DFT results

Al1 Co2 P1 Ta2 in I-42d | SevenNet-0 (machine-learned potential) (remark: without LO-TO splitting) | highest Γ-point phonon frequency: 292 cm^-1
Al9 Co2 Cu4 in P-3m1 | SevenNet-0 (machine-learned potential) | incompressibility: 119 GPa
dimanganese boride in Fddd | r2SCAN meta-GGA | longest center-to-vertex distance in the B coordination polyhedron: 2.144 Å
Mg4 O5 Sr1 in C2/m, ε_biax = +1.5% in the (001) plane | rigid-ion Morse (force field) | E_strain: 3.049 meV atom⁻¹ | mean biaxial stress (tension positive): 2.805 GPa
Cu1 Pd9 Sn2 in P4/mmm, under uniaxial strain of -1% in the [110] direction | SOGGA | DOS near EF (about ±0.4 eV): 0.828 states/eV per atom
Co2 Ni3 Pd2 in Cm, applied [010]–[100] shear of +4.5% | GGA-PBEsol | calculated band gap: 0.00 eV
Al3 Ca2 Ga5 in P2 | optPBE-vdW | E_form: -0.33 eV per atom
Cr1 F1 Te2 in R-3m | WC | net magnetization: 0.67 Bohr magnetons per atom
Ga2 O7 Ti2 in C2/m | r2SCAN meta-GGA | V/N: 12.0 Å^3/atom
GaSbSe in Cm, at 4 GPa | DFT-LDA | calculated direct gap Eg,dir: 1.304 eV
Ag1 Co7 Ta4 in R-3m | EAM (force field) | V/N: 13.7 Å^3/atom
Al2 C1 Ga1 in R-3m | GGA-PBEsol | E_form: 0.01 eV per atom
BaSb4O6 in P4/mmm, on the lattice of BaV4O6 | MACE-MPA-0 (machine-learned potential) | second-order elastic constant C44: 27.94 GPa | isotropic Poisson ratio (VRH): 0.400 | polycrystalline P-wave velocity: 6.393 km s⁻¹ | vt (polycrystal): 2.612 km s⁻¹ | elastic-constant Debye temperature TD: 376.9 K
As2 Na6 O12 Rb3 Sb1 in I222 | M05-2X | calculated direct gap Eg,dir: 8.084 eV
In4Ga2Te3Se3 in P3m1, at 2 GPa | HSE06+D3 | relative volume variation: -7.497 %
In2 O5 Se1 Sr3 in P4/mmm | GGA-PBEsol | E_form: -2.12 eV per atom
MgZnS2 in Pmc21, -2.4% uniaxial strain along [010] | PBEsol+D3(BJ) | calculated band gap: 2.67 eV
CF-type monocalcium aluminate, (001) plane strained biaxially by +3%, remaining dimensions unchanged | r2SCAN meta-GGA | calculated band gap: 5.53 eV
Ca2 Ge1 Si1 Sr2 in Imma, ε_biax = +1.5% in the (001) plane | CHGNet 0.3.0+D3(BJ) (machine-learned potential) (remark: doubtful: it relaxed to a cell whose proportions differ from the given one's by over 8%) | V/N: 30.7 Å^3/atom
Ga3 N1 P2 in P3m1 | r2SCAN meta-GGA | lattice constant a: 3.649 Å | lattice parameter c: 8.955 Å | ρ_calc: 4.585 g/cm³ | average nearest-neighbor distance: 2.158 Å
Fe6 Pd1 Pt1 in P-6m2 | rev-vdW-DF2 (remark: doubtful: it includes the strain energy of another functional's geometry) | E_form: 0.08 eV per atom
B6 Co12 La1 in R-3m | r2SCAN meta-GGA (remark: doubtful) | E_form: -0.26 eV per atom
Fe5 Ni6 Pt1 in Immm | SevenNet-l3i5 (machine-learned potential) | incompressibility: 190 GPa
Cd2 Ge2 S3 Te1 in Cm | GGA-PBEsol | ρ_calc: 5.703 g/cm³ | average nearest-neighbor distance: 2.557 Å | lattice constant a: 13.01 Å | b-axis length: 3.927 Å | lattice parameter c: 6.829 Å | lattice parameter β (conventional cell): 97.48 deg